Calculated properties

Al3CoNiRu [P3m1], Pb(Al) (next to 6 Al, 3 Co, 2 Ni and 3 Ru), site fraction 1/18
functional: DFT-r2SCAN
DOS near EF (about ±0.4 eV): 0.471 states/eV per atom

Ti6As2O [C2/m]
functional: DFT (LDA)
computed band-gap energy: 0.00 eV

KSn2I5 [Fmmm], Pb substituting for Sn, 1 in 8
functional: PET-MAD-S 1.6 (machine-learned potential)
substitution energy: -0.73 eV

Co3Ga2Ge2 [Immm], (100) surface, 3.9 Å thick layer
functional: DFT-r2SCAN
average nearest-neighbor distance: 2.352 angstrom
film thickness measured between the outermost atomic centers: 2.480 angstrom
separation of the closest pair of atoms: 2.301 angstrom

Al3As2GaN2 [P1]
functional: DFT-PBEsol
DOS near EF (about ±0.4 eV): 0.066 states/eV per atom

MgNb3O8 [Cm], Cl(O) (site 2 of 8), 12.5% Cl doping
functional: optB86b-vdW
DOS near EF (about ±0.4 eV): 0.368 states/eV per atom

As32Cd15Mn [I222]
functional: DFT-PBEsol
maximum local spin moment: 4.188 Bohr magnetons

Ni3Pt [C2/m]
functional: DFT-PBEsol
DOS near EF (about ±0.2 eV): 1.535 states/eV per atom
Fermi-surface average of vF: 2.444 10⁵ m/s
degree of spin polarisation around EF: -71.50 %
maximum local spin moment: 0.731 Bohr magnetons

Na2MnSiO4 [Pc], neutral O vacancy (site 2 of 4), 32-atom cell
functional: DFT-r2SCAN
maximum host-atom displacement Δr_max: 0.325 angstrom

Al6Au3Co [P3m1], Cd(Au) (next to 7 Al), site fraction 1/12
functional: DFT-PBEsol
substitution energy: 1.99 eV

ZnSbTe2Cl [C2/m]
functional: DFT-PBEsol
V/N: 27.5 Å³/atom

InMg5 [Amm2], (100) surface, 8.1 Å thick layer
functional: DFT-r2SCAN
specific surface energy: 0.73 J m⁻²